{"formula": "LiI", "sg": "P63mc", "case": "(10-10) surface, 7.9 Å film", "xc": "TPSS", "ionization potential (IP) [eV]": 6.68, "experimental value": "LiI (Fm-3m): ionisation energy = 7.3 eV (photoemission threshold)"}